DFT results

Within MACE-MPA-0 (machine-learned potential), the (010) face of CoNi2Te2 in Ibam (10.4 Å thick layer) is found to have a surface energy per unit area of 0.15 J m-2.

Within HSE, the (100) face of PtSi2V2 in P4/mbm (6.2 Å thick layer) (remark: doubtful: it includes the strain energy of another functional's geometry) is found to have a surface energy per unit area of 2.24 J m-2.

The (010) face of Cd3Hg2STe4 in P1 (6.7 Å thick layer) was studied in r²SCAN, where its surface energy per unit area equals 0.25 J m-2.

The (110) face of C5Hf3Zr2 in I4/mmm (9.3 Å thick layer) was studied in r²SCAN, where its surface energy per unit area equals 1.83 J m-2.